α-In2Se3-type monolayer of AlInSeTe2 with Te-Al-Se-In-Te stacking from the bottom, the polar form is the one with its fourfold metal below, in a form with sixfold metals and the middle anion centred (AbCaB), on the polar form's lattice by LDA (remark: not checked against measurements; the gap closes away from the polar form, so it's sensitive to the k-mesh) → E − E_polar 426.08 meV per 5-atom cell
α-In2Se3-type monolayer of AlGaSe2Te with Se-Al-Te-Ga-Se stacking from the bottom, the polar form is the one with its fourfold metal below, lowest form kept from a search in a 1×2 cell, on the polar form's lattice, space group Cm by r²SCAN+rVV10 (remark: not checked against measurements; rough, as the gap is nearly or fully closed; the gap closes away from the polar form, so it's sensitive to the k-mesh; the polar form is unstable; only roughly relaxed, and may have returned to the polar or another known form) → E − E_polar -291.00 meV per 5-atom cell
Ga2Se2Te quintuple layer of α-In2Se3 type (Te-Ga-Se-Ga-Se from the top), the polar form is the one with its fourfold metal below, in a form that is polar, but stacked as AbBaC, on its own relaxed lattice by r²SCAN+rVV10 (remark: not checked against measurements; the gap closes away from the polar form, so it's sensitive to the k-mesh) → E − E_polar 12.05 meV per 5-atom cell
In2Te3 (monolayer, structure type α-In2Se3), in a form that is polar, but stacked as AbBaC, on its own relaxed lattice by LDA (remark: not checked against measurements; the gap closes away from the polar form, so it's sensitive to the k-mesh) → E − E_polar 16.41 meV per 5-atom cell